We ran r²SCAN on the (11-20) surface of HgZnSSe in R3m (6.0 Å film) and found that its theoretical minimum vertical band gap is 1.725 eV. We ran LDA on a neutral Ga vacancy (site 4 of 4) in ScGa4Al3N8 in Cm (32-atom cell) and found that its net magnetic moment of the simulation cell (spin only) is 3.002 Bohr magnetons and its largest local magnetic moment (spin contribution) is 0.450 Bohr magnetons. We ran r²SCAN+rVV10 on Pt substituting for Hf (site 2 of 3) in Hf3ZrS7Se in Pm (1 in 6) and found that its substitution energy E_sub is 5.14 eV. We ran HSE on the point defect Zn_Ti^{0} (site 1 of 4) in Sb2Ti8Zn in P-1 (33-atom cell, from the pure elements) (remark: doubtful: it includes the strain energy of another functional's geometry) and found that its E_f is 0.26 eV. When In2MoO8Sn in Cmmm is calculated with PET-MAD-S 1.6 (machine-learned potential) (remark: without LO-TO splitting), the highest-frequency Γ mode without LO–TO splitting is 806 cm^-1. When Cl4FePd in I-4 is calculated with r²SCAN, the length of lattice vector c is 6.402 angstrom. When the (10-10) surface of Zr2V3Ir in P63/mmc (4.4 Å film) is calculated with PET-OMAD-S (machine-learned potential), the surface energy is 2.22 J/m². When the point defect In_Ir in CoGe4Ir in P4/mmm (1 in 4) is calculated with HSE03, the D(E) averaged from about 0.4 eV below to about 0.4 eV above EF is 0.296 states/eV per atom. When AlC2Hf in P4/mmm is calculated with r²SCAN+SOC, the D(E) averaged from about 0.4 eV below to about 0.4 eV above EF is 0.509 states/eV per atom. We ran LDA on the (110) surface of Sr3CaZn2 in P4mm (5.4 Å film) (remark: doubtful: it includes the strain energy of another functional's geometry) and found that its surface energy is 0.76 J/m². When the point defect H_i^{0} in Cr3GaHfSe8 in R3m (26-atom cell) is calculated with HSE (remark: doubtful: the moment doesn't fit the electron count, so bands are partly filled on this k-mesh), the theoretical maximum gap around the Fermi energy is 0.422 eV, the theoretical energy separation between the highest filled and lowest empty states is 0.000 eV, the net magnetic moment of the simulation cell (spin only) is 18.25 Bohr magnetons and the largest local magnetic moment (spin contribution) is 3.233 Bohr magnetons. When a neutral Cu interstitial in K4CdBr6 in R-3c (44-atom cell, from the pure elements) is calculated with LDA (remark: doubtful: it includes the strain energy of another functional's geometry), the E_f is 2.86 eV. When CaMgCu in P4/nmm is calculated with r²SCAN+D3(BJ), the theoretical band-gap energy is 0.00 eV. When the point defect Pt_i^{0} in Ga4InLa2Pt3 in P-4m2 (30-atom cell) is calculated with BEEF-vdW, the D(E) averaged from about 0.4 eV below to about 0.4 eV above EF is 0.518 states/eV per atom. We ran r²SCAN on Ti substituting for Hf in Co2HfSi2 in I4/mmm (1 in 5) and found that its unit-cell edge length a is 3.685 angstrom, its length of lattice vector c is 9.555 angstrom, its doped-site bond distance d_avg, averaged over the 16 nearest neighbours is 2.929 angstrom and its relative change in volume per atom is -0.728 %. When GeNi3PdPtSi3 in Pm is calculated with vdW-DF2, the volume is 14.6 Å3/atom. We ran TPSSh on MgSnTe4Tl2 in I-42m and found that its theoretical maximum gap around the Fermi energy is 1.125 eV and its theoretical energy separation between the highest filled and lowest empty states is 1.125 eV. When the point defect Cu_Co (3-fold site) in B6Co21Mn2 in Fm-3m (1 in 21) is calculated with HSE (remark: doubtful: it includes the strain energy of another functional's geometry), the substitution energy E_sub is -0.37 eV. We ran HSE on the CdFrP(100) surface in P4/nmm (6.7 Å film) and found that its surface energy is 0.37 J/m². When the point defect Sn_In in GeIn2O7Si in Cm (1 in 6) is calculated with SCAN+rVV10 (remark: doubtful: it includes the strain energy of another functional's geometry), the substitution energy E_sub is 1.71 eV. When the D03 Ta3W(110) surface in Fm-3m (6.9 Å film) is calculated with r²SCAN, the work function is 4.87 eV. We ran BEEF-vdW on the (101) surface of VPt4 in I4/m (9.8 Å film) (remark: doubtful: it includes the strain energy of another functional's geometry) and found that its surface energy is 2.14 J/m². We ran HSE on the CoPdV2(110) surface in P4/mmm (3.7 Å film) (remark: doubtful: it includes the strain energy of another functional's geometry) and found that its surface energy is 2.48 J/m². We ran HSE on Ag2CdGeSeTe3 in Ama2 and found that its theoretical band-gap energy is 0.46 eV. When MgNi6P4 in P-6m2 is calculated with r²SCAN, the density is 6.418 g/cm3, the average nearest-neighbor distance is 2.284 angstrom, the unit-cell edge length a is 6.618 angstrom, the length of lattice vector c is 3.413 angstrom and the mean bond length at the P site for 6-fold coordination is 2.300 angstrom. We ran optB88-vdW on the point defect V_Te^{0} (site 2 of 3) in HfSe3Te3Zr2 in P3m1 (36-atom cell, from the pure elements) (remark: doubtful: it includes the strain energy of another functional's geometry) and found that its E_f is 2.92 eV. When a neutral Si vacancy (site 4 of 11) in GeSi15 in Pmm2 (32-atom cell) is calculated with GGA-PBEsol, the theoretical energy separation between the highest filled and lowest empty states is 0.000 eV. When AlAs3Cd3Ga2Se3 in Cm is calculated with r²SCAN, the electron effective mass m* is 0.07 mₑ. We ran HSE on trirutile Bi2MgO6 and found that its theoretical maximum gap around the Fermi energy is 1.707 eV and its theoretical energy separation between the highest filled and lowest empty states is 1.210 eV. Measurements on it find an optical gap of 1.8 eV (diffuse reflectance). We ran r²SCAN-L on BaNb7O9 in P4/mmm and found that its D(E) averaged from about 0.4 eV below to about 0.4 eV above EF is 0.276 states/eV per atom. We ran GGA-PBEsol on CoNiSi2Ti2 in Pmc21 and found that its heat of formation is -0.90 eV/atom. We ran r²SCAN on the point defect Ge_Si in Pt2Si2Zn in C2/m (8.33% Ge) and found that its unit-cell edge length a is 5.497 angstrom, its unit-cell edge length b is 6.851 angstrom, its length of lattice vector c is 4.515 angstrom, its doped-site bond distance d_avg, averaged over the 7 nearest neighbours is 2.594 angstrom and its relative change in volume per atom is 0.659 %.